Q: What does RPBE on r2SCAN geometries give for a knocked-on oxygen atom in alumina (α-Al2O3 structure type, 4 coordinating Al atoms, supercell of 190 atoms at 0 K, launched along [1 -0.64 -0.36 -0.5] with 32.6 eV of kinetic energy, 54° from the vector to a coordinating atom, O atom 2.6 Å ahead lying 0.7 Å off the recoil line, individual trajectory) (remark: not checked against measurements)?
A: The trajectory maximum of E_pot − E_pot(perfect crystal) is 25.16 eV.

Q: What does PBEsol on r2SCAN geometries give for a knocked-on nitrogen atom in aluminum nitride (P63mc, no. 186) (wurtzite lattice, 4 Al nearest neighbours, simulation cell of 192 atoms at 0 K, initial velocity at roughly 3° to [0001] and 69° to the direction towards a bonded neighbour, along a line passing 0.2 Å from the Al atom 3.1 Å in front, a single 74 eV recoil event) (remark: not checked against measurements)?
A: The trajectory maximum of E_pot − E_pot(perfect crystal) is 50.48 eV.

Q: What does r2SCAN molecular dynamics give for a recoiling Si atom in Si (Fd-3m) (bonded to 4 Si, 144-atom cell at 0 K, kicked about 3° off [-1-1-1], 69° from pointing at a bonded neighbour, on a line that passes 2.0 Å from the Si atom 4.0 Å ahead, one trajectory after a recoil of 10.9 eV)?
A: The PE at 37.09 fs, referenced to the perfect lattice is 7.29 eV, the PE at 57.81 fs, referenced to the perfect lattice is 8.89 eV and the PE at 85.08 fs, referenced to the perfect lattice is 9.65 eV.

Task: estimate the r2SCAN molecular dynamics result for a knocked-on oxygen atom in hafnium oxide (monoclinic baddeleyite structure, axes a < b < c, β = 99°, bonded to 4 Hf, 192-atom cell at 0 K, kicked along [0.17 -1 0.28], 30° from pointing at a bonded neighbour, on a line that passes 1.1 Å from the Hf atom 1.9 Å ahead, one trajectory after a recoil of 35.7 eV).
Answer: PE at 2.71 fs, referenced to the perfect lattice 3.58 eV, PE at 3.81 fs, referenced to the perfect lattice 8.03 eV, PE at 5.53 fs, referenced to the perfect lattice 17.24 eV, PE at 8.27 fs, referenced to the perfect lattice 17.29 eV, PE at 12.26 fs, referenced to the perfect lattice 12.32 eV and PE at 19.14 fs, referenced to the perfect lattice 17.45 eV

Task: estimate the r2SCAN result for a knocked-on oxygen atom in magnesium oxide (Fm-3m, no. 225) (primary knock-on atom with 6 bonds to Mg, given 35.7 eV of kinetic energy along [-0.38 0.53 1], 33° from head-on with a bonded neighbor, aimed 1.1 Å wide of the Mg atom 1.8 Å ahead, one 184-atom simulation at 0 K) (remark: not checked against measurements).
Answer: trajectory maximum of E_pot − E_pot(perfect crystal) 27.39 eV

Q: What does r2SCAN molecular dynamics give for a knocked-on germanium atom in germanium (Fd-3m, no. 227) (individual trajectory, 144-atom cell, T = 0 K, struck atom bound to 4 Ge atoms and given 32.6 eV of kinetic energy, directed about 3° from [110] and 37° from the direction of a bonding partner, Ge atom 4.0 Å forward along the recoil axis at a lateral offset of 0.2 Å)?
A: The PE at 59.76 fs, referenced to the perfect lattice is 13.45 eV, the PE at 88.85 fs, referenced to the perfect lattice is 15.61 eV, the PE at 135.23 fs, referenced to the perfect lattice is 21.57 eV, the PE at 197.81 fs, referenced to the perfect lattice is 23.48 eV, the PE at 296.34 fs, referenced to the perfect lattice is 20.22 eV and the PE at 448.29 fs, referenced to the perfect lattice is 17.51 eV.

Q: What does r2SCAN give for a recoiling Si atom in SiC (P63mc) (4H polytype, on one of the polytype's inequivalent sites, bonded to 4 C, 192-atom cell at 0 K, kicked about 3° off the line of one of its bonds, towards that neighbour, 3° from pointing at a bonded neighbour, 109° from the c axis, on a line that passes 0.1 Å from the C atom 1.9 Å ahead, one trajectory after a recoil of 22.6 eV) (remark: not checked against measurements)?
A: The trajectory maximum of E_pot − E_pot(perfect crystal) is 18.17 eV.

Task: estimate the r2SCAN molecular dynamics result for a knocked-on nitrogen atom in silicon nitride (beta-Si3N4, struck atom on no threefold rotation axis, 3 bonds to Si, box of 182 atoms at 0 K, initial kinetic energy 29.7 eV directed along [-0.5 1 -0.5 -0.02], 62° from the vector to a bonded atom, N atom 4.8 Å ahead and 0.0 Å off the recoil line, single simulation).
Answer: PE at 293.65 fs, referenced to the perfect lattice 15.81 eV

Task: estimate the r2SCAN molecular dynamics result for a knocked-on oxygen atom in silica (α-quartz type, 2-fold Si coordination, 180 atoms per supercell, 0 K, a single 14.3 eV knock-on event about 3° off [0001], at 68° to the vector to a bonded atom, aimed 1.2 Å wide of the O atom 3.0 Å downrange).
Answer: PE at 2.59 fs, referenced to the perfect lattice 1.14 eV, PE at 4.4 fs, referenced to the perfect lattice 2.42 eV, PE at 6.31 fs, referenced to the perfect lattice 3.65 eV, PE at 8.34 fs, referenced to the perfect lattice 4.93 eV, PE at 12.95 fs, referenced to the perfect lattice 7.80 eV and PE at 18.99 fs, referenced to the perfect lattice 10.04 eV

Q: What does r2SCAN give for a knocked-on arsenic atom in gallium arsenide (F-43m, no. 216) (PKA coordinated by 4 Ga, 144-atom supercell, 0 K, recoil about 3° off [110] and 33° from the direction to a bonded neighbor, impact parameter 0.2 Å with the As atom 4.0 Å ahead, single trajectory, PKA energy 27.1 eV) (remark: not checked against measurements)?
A: The trajectory maximum of E_pot − E_pot(perfect crystal) is 20.17 eV.

Q: What does r2SCAN give for a knocked-on carbon atom in carbon (Fd-3m, no. 227) (primary knock-on atom with 4 bonds to C, given 35.7 eV of kinetic energy along [-1 0.19 0], 47° from head-on with a bonded neighbor, aimed 0.7 Å wide of the C atom 3.5 Å ahead, one 184-atom simulation at 0 K) (remark: not checked against measurements)?
A: The trajectory maximum of E_pot − E_pot(perfect crystal) is 28.88 eV.

Task: estimate the RPBE on r2SCAN geometries result for a knocked-on germanium atom in ordered Si0.5Ge0.5 (F-43m, no. 216) (individual trajectory, 144-atom cell, T = 0 K, struck atom bound to 4 Si atoms and given 17.2 eV of kinetic energy, directed about 3° from [100] and 52° from the direction of a bonding partner, Si atom 4.2 Å forward along the recoil axis at a lateral offset of 1.8 Å) (remark: not checked against measurements).
Answer: trajectory maximum of E_pot − E_pot(perfect crystal) 13.38 eV

Task: estimate the r2SCAN result for a knocked-on oxygen atom in disilicon dinitride oxide (single 13.1 eV recoil event, 200-atom sinoite supercell with a > b > c at 0 K, struck atom 2-fold coordinated by Si, momentum along [0.31 -1 -0.4], at 80° to the direction of a bonded atom, initial line of flight passing 0.8 Å from the N atom 4.1 Å ahead) (remark: not checked against measurements).
Answer: trajectory maximum of E_pot − E_pot(perfect crystal) 11.26 eV